Computed values

When AgCuSi (silver copper silicide) (P-6m2) is calculated with r2SCAN-L, the energy of formation is 0.26 eV per atom.
When SnGeSi8C2 (Cm) is calculated with r²SCAN, the energy of formation is 0.40 eV per atom.
When Fe5Ge (iron germanide) (Cmmm) is calculated with r2SCAN+rVV10 (remark: doubtful: it includes the strain energy of another functional's geometry), the energy of formation is -0.04 eV per atom.
When WTi intermetallic (Fd-3m) is calculated with HSE (remark: doubtful: it includes the strain energy of another functional's geometry), the energy of formation is 0.03 eV per atom.
When AuAlF6 (gold aluminum fluoride) (R-3) is calculated with SOGGA11, the energy of formation is -1.87 eV per atom.
When NaAgS (P63/mmc) is calculated with GGA-PBEsol, the energy of formation is -0.57 eV per atom.
We ran RPA@r2SCAN on ferroelectric LiNbO3 (R3c) and found that its energy of formation is -2.71 eV per atom. Experimentally, LiNbO3 (R3c) has a formation enthalpy of -1338 kJ/mol.
When PbMg4TeS2Se2 (Cm) is calculated with GGA-PBEsol, the energy of formation is -1.06 eV per atom.